Simulation summary

rhombohedral ScNbC<sub>2</sub> (R-3m)
functional: PET-OMAD-S (machine-learned potential)
volume: 11.5 Å³/atom